Simulation summary

| Crystal | System | Method | Remark | C 1s core-electron binding energy (CEBE) from the adsorbate-free substrate's vacuum level on a scale anchored to one measured line [eV] |
|---|---|---|---|---|
| (101) face of alpha-cristobalite SiO2 carrying 4.9 hydroxyls per square nanometre as single silanols | C atom (in a molecule with no bond to the surface; bonded to 2 H, C and P) of intact adsorbed BuPO3H2, adsorption density 0.61 nm⁻² | r2SCAN ΔSCF on r2SCAN+rVV10 geometries | its lab check passed, but had no case like this | 290.75 |